Computed values

GaCoMn2 in F-43m was studied in mBEEF, where its density of states within about 0.2 eV of the Fermi energy equals 0.325 states/eV per atom, its average electron speed at the Fermi level equals 5.392 10⁵ m/s, its spin polarization around the Fermi energy equals 40.15 % and its maximum spin magnetic moment on a single atom equals 3.641 Bohr magnetons.
Within DFT (PBEsol), ordered In0.6Al0.4P0.4As0.6 in R3m is found to have a me* of 0.06 mₑ.
Within DFT (PBEsol), RuTiLiAs in F-43m is found to have a me* of 0.72 mₑ.
Ga2NP in R3m (+2% uniaxial strain along [1-100]) was studied in DFT (PBEsol), where its density of states within about 0.2 eV of the Fermi energy equals 0.075 states/eV per atom, its unscreened plasma energy averaged over polarisation directions equals 1.649 eV, its direction-averaged ρλ equals 89.91 10⁻¹⁶ Ω m², its strain energy Es equals 2.499 meV atom⁻¹ and its uniaxial stress (tension positive) equals 2.682 GPa.